{"compound": "methylated amorphous SiO2 (a model of SiOCH), with 2.8 Si-CH3 and 1.4 OH per nm²", "system": "reaction C3H9Si* + HNMe2 → C5H15NSi + H* (HNMe2 = dimethylamine) at a full inhibitor layer of (dimethylamino)trimethylsilane (bound by SiMe3(NMe2) + H* → SiC3H9* + C2H7N; 0.7 per nm²), 1.45 nm² cell, gas at 10 Pa", "method": "transition-state theory on r2SCAN+rVV10", "remark": "this method missed its lab check on layers' densities and losses; a higher saddle may lie on the way; one patch of a glass that a learned potential made; the slab may have a lower form", "Arrhenius activation energy for reaction from the adsorbed state (250 °C) [eV]": 1.07, "base-10 logarithm of the Arrhenius A factor for reaction from the adsorbed precursor state in s⁻¹ at 250 °C": 10.3, "log10 k_fwd (k_fwd in s⁻¹, adsorbed reactant) at 250 °C": 0.0, "log10 of the reverse rate constant in s⁻¹ at 250 °C": 6.8, "log10 of the reactive sticking coefficient at 250 °C": -13.2}
{"compound": "amorphous HfO2 surface with an OH density of 6.7 nm⁻²", "system": "reaction O-H* + HfCl4 → O-HfCl3* + HCl at a full inhibitor layer of isopropanol (bound by iPrOH + OH* → C3H7O* + H2O; 5.0 per nm²), at a gas pressure of 10 Pa, in a 1.19 nm² simulation cell", "method": "transition-state theory on r2SCAN+rVV10", "remark": "not checked against measurements; from a constrained structure, not a true saddle; one patch of a glass that a learned potential made; with estimated vibrations", "base-10 logarithm of the Arrhenius A factor for reaction from the adsorbed precursor state in s⁻¹ at 250 °C": 11.4, "log10 k_fwd (k_fwd in s⁻¹, adsorbed reactant) at 250 °C": -9.5}
{"compound": "amorphous Al2O3 surface with an OH density of 7.2 nm⁻²", "system": "reaction MoCl5 → MoCl4* + Cl* at a full inhibitor layer of octylphosphonic acid (bound by OctPO3H2 → OctPO3H2*; 4.5 per nm²), less one molecule per cell,, at a gas pressure of 10 Pa, in a 1.11 nm² simulation cell", "method": "transition-state theory on r2SCAN+rVV10", "remark": "not checked against measurements; an unconfirmed saddle; one patch of a glass that a learned potential made; the reference layer relaxed to a lower form; the slab has a lower form; with estimated vibrations", "base-10 logarithm of the Arrhenius A factor for reaction from the adsorbed precursor state in s⁻¹ at 400 °C": 10.3, "log10 k_fwd (k_fwd in s⁻¹, adsorbed reactant) at 400 °C": -2.9}
{"compound": "bare Cu(110) surface", "system": "MoCl5 adsorbed on a full inhibitor layer of (dimethylamino)trimethylsilane (bound by SiMe3(NMe2) → SiC5H14N* + ½ H2; 1.9 per nm²), less one molecule per cell,, cell footprint 1.08 nm²", "method": "rev-vdW-DF2//r2SCAN+rVV10", "remark": "not checked against measurements; the inhibitors move aside, over an unknown barrier", "energy of molecular adsorption, with negative values meaning bound [eV]": -4.03}
{"compound": "bare W(110) surface", "system": "reaction C8H20NSi* → CH2* + C7H18NSi* at a full inhibitor layer of butyl(dimethylamino)dimethylsilane (bound by SiMe2(nBu)(NMe2) → SiC8H20N* + ½ H2; 2.0 per nm²), cell footprint 1.48 nm²", "method": "rev-vdW-DF2//r2SCAN+rVV10", "remark": "r2SCAN+rVV10 missed its lab check on layers' densities and losses", "reaction barrier [eV]": 0.15}
{"compound": "amorphous MoO3 surface bearing 4.1 OH groups per square nanometer, a model of the native oxide on Mo metal", "system": "reaction [C4H9O3P]H* + Hf(NMe2)4 → [C4H9O3P]Hf(NMe2)3* + HNMe2 (Hf(NMe2)4 = tetrakis(dimethylamido)hafnium) at a full inhibitor layer of butylphosphonic acid (bound by BuPO3H2 + OH* → PC4H10O3* + H2O; 3.4 per nm²), less one molecule per cell,, cell footprint 1.46 nm²", "method": "r2SCAN+rVV10", "remark": "not checked against measurements; its electronic state is in doubt; may be too low, as electrons probably enter the slab's coarsely sampled conduction band; one patch of a glass that a learned potential made; the reference layer relaxed to a lower form", "net reaction energy with reactants and products at infinite separation [eV]": -2.04}
{"compound": "pristine (100) surface of TiN", "system": "reaction [CH2O3S]H* + RuO4 → [CH2O3S]ORuO2(OH)* at a full inhibitor layer of methanesulfonic acid (bound by MeSO3H → CH3SO3* + ½ H2; 5.6 per nm²), at a gas pressure of 10 Pa, in a 1.78 nm² simulation cell", "method": "transition-state theory on rev-vdW-DF2//r2SCAN+rVV10", "remark": "not checked against measurements; an unconfirmed saddle; its electronic state is in doubt; the adsorbed precursor is ionized, so this holds only at about one per cell; with estimated vibrations", "common logarithm of the net per-site reaction rate in s⁻¹ at 150 °C, competition from other reactions ignored": -13.0, "common logarithm of the net per-site reaction rate in s⁻¹ at 250 °C, competition from other reactions ignored": -10.6, "common logarithm of the net per-site reaction rate in s⁻¹ at 350 °C, competition from other reactions ignored": -9.1}
{"compound": "amorphous Si3N4 with 4.3 NH2 and 4.3 NH per nm²", "system": "H2O adsorbed on a full inhibitor layer of 2,2,6,6-tetramethyl-3,5-heptanedione (enol) (bound by Hthd + NH2* → C11H19O2* + NH3; 1.7 per nm²), 1.16 nm² cell, gas at 10 Pa", "method": "transition-state theory on r2SCAN+rVV10", "remark": "this method missed its lab check on layers' densities and losses; one patch of a glass that a learned potential made; the slab has a lower form", "log10 θ_mol,eq (fractional, non-reactive) at 250 °C": -8.6}